Task: estimate the PBEsol on HSE06 geometries result for Al on Zr's site next to N on O's site in monoclinic ZrO2 in P21/c (charge +3, spin 1/2, on the O site with 3 Zr at a mean 2.09 Å, about C1 symmetry, nucleus: Zr with 7 O at 2.03 to 2.40 Å, 3.38 Å from the atom with the most spin).
Answer: CQ(⁹¹Zr) -40.0 MHz and Voronoi spin population of the atom 0.007 electrons